Within r2SCAN, neutral gallium on the nickel site in cubic MnRhNiGa (space group F-43m, cubic) (32-atom supercell) is found to have an avg. 1NN radial relaxation around the defect (+ outward, − inward) of 0.053 Å and a maximum host-atom displacement Δr_max of 0.075 Å. Within PBEsol, a neutral vacant silver site (next to 1 O and 1 S) in monoclinic Ag2In2SO3 (space group Pm, monoclinic) (32-atom supercell) is found to have an avg. 1NN radial relaxation around the defect (+ outward, − inward) of 0.037 Å and a maximum host-atom displacement Δr_max of 0.696 Å. Within r2SCAN, a neutral vacant arsenic site in hexagonal Ba2Au2SnAs (space group P-6m2, hexagonal) (24-atom supercell) is found to have an avg. 1NN radial relaxation around the defect (+ outward, − inward) of 0.267 Å and a maximum host-atom displacement Δr_max of 0.267 Å. Within r2SCAN, neutral aluminum on the arsenic site (site 3 of 3) in triclinic InAl5As6 (space group P1, triclinic) (36-atom supercell) is found to have an avg. 1NN radial relaxation around the defect (+ outward, − inward) of 0.085 Å and a maximum host-atom displacement Δr_max of 0.174 Å.